First-principles data

r2SCAN meta-GGA predicts that an Al–C defect pair (Al_Si–C_O) in low quartz (SiO₂) (defect charge of +1) has an average net Bader charge of 2 silicon atoms at a distance of 3.4 Å from the defect centre of 3.22 e, a Bader partial charge q on one oxygen atom lying 3.4 Å from the defect center of -1.60 e, a Bader partial charge q on one oxygen atom lying 3.6 Å from the defect center of -1.62 e, a Bader partial charge q on one oxygen atom lying 3.8 Å from the defect center of -1.61 e, a Bader partial charge q on one oxygen atom lying 3.9 Å from the defect center of -1.61 e and a Bader partial charge q on one silicon atom lying 3.9 Å from the defect center of 3.22 e.
RPBE on r²SCAN+rVV10 geometries predicts that one Ni atom on substrate-free monolayer 1H-WS₂ with one vacant W site (remark: the same calculation in r2SCAN+rVV10 missed its lab check) has a binding strength at the deepest site, measured from the isolated atom (positive if bound) of 6.11 eV, an energy at the penetration transition state, referenced to the free atom of -6.02 eV, an energy change from an adatom on the pristine sheet to the most stable site of -3.74 eV and a transition-state energy for passing through the sheet, relative to an adatom on the pristine sheet of -3.65 eV.